First-principles data

Formula	Symmetry	Case	Method	Remark	Result
Ba$_{3}$Fe$_{2}$F$_{10}$	I4/mmm	-	DFT (r2SCAN)	-	calculated energy band gap 0.92 eV
La$_{2}$Ru$_{2}$Br	P$\bar{6}$m2	-	r2SCAN+rVV10	the magnetic order is undecided	maximum local magnetic moment 0.65 μ_B; magnetization 0.11 T; magnitude of the spin polarisation of the Fermi-level density of states 4 %; energy by which FM order is favored over the best competing order 1 meV per magnetic atom
CsRbAt$_{2}$	P4/mmm	-	the RPA on the volume (on PBEsol's orbitals)	-	volume in the random-phase approximation 47.41 Å³ per atom
CsLiAs2O6	P1	-	DFT (r2SCAN)	-	crystal density 3.63 g/cm^3; E$_{coh}$ per atom 4.17 eV/atom
RbCr$_{2}$OF$_{5}$	I4$_{1}$md	-	r2SCAN+U	-	crystal density 3.82 g/cm^3; energy relative to competing phases 43 meV per atom
Cs$_{5}$Rb$_{3}$Pt$_{4}$	Pm	-	DFT (r2SCAN)	-	calculated energy band gap 1.90 eV
Zr$_{3}$Al$_{3}$C$_{5}$	P$\bar{6}$m2	element: Al	DFT (r2SCAN)	-	principal component of the electric field gradient at the aluminum nucleus 7.36 10²¹ V/m²; η$_{Q}$(Al) 0.00; ²⁷Al quadrupolar coupling constant 26.09 MHz; highest ²⁷Al NQR frequency 7.83 MHz
CsTlY$_{2}$Te$_{4}$	P2/m	-	hybrid DFT (HSE06)	-	calculated energy band gap 1.72 eV
AgAuHgP$_{2}$	Cmcm	-	r2SCAN+rVV10	-	energy relative to competing phases 10 meV per atom
HfPdGe	P-62m	-	DFT (r2SCAN)	-	bulk modulus B 165 GPa
C$_{4}$S$_{4}$F$_{6}$	P$\bar{1}$	-	r2SCAN+D4	-	heat of formation -0.82 eV/atom
Rh$_{3}$Be$_{4}$	I4/mmm	-	DFT (r2SCAN)	-	crystal density 7.99 g/cm^3; energy relative to competing phases 54 meV per atom; E$_{coh}$ per atom 5.09 eV/atom; density of states at the Fermi energy 0.39 per eV per atom
K$_{2}$PdBrF$_{3}$	Amm2	-	hybrid DFT (HSE06)	-	calculated energy band gap 2.48 eV
Sr2FeRuO6	R-3	-	r2SCAN+U	-	crystal density 5.89 g/cm^3; energy relative to competing phases -60 meV per atom
Co2NiBe5	P4/mmm	-	DFT (r2SCAN)	-	V/N 8.4 Å³ per atom
tellurium diiodide	P$\bar{3}$m1	-	hybrid DFT (HSE06)	-	calculated minimum direct energy gap 1.90 eV